DFT results

Compound  Symmetry  System  Method  Result
B2NP  P-4m2  -  PET-OMAD-S (machine-learned potential)  bulk modulus B 223 GPa
Mg3HgS2Se2  R3m  on the lattice of Cd3HgS2Se2  HSE06 hybrid DFT  calculated smallest direct gap 1.916 eV
Nb8 Ni3 Ru1  C2/m, monoclinic  -  HSE06 hybrid DFT  average DOS within approximately ±0.4 eV of the Fermi level 0.748 states/eV per atom
KCa2InI6  R3  -  r2SCAN meta-GGA  mean atomic volume 44 A^3/atom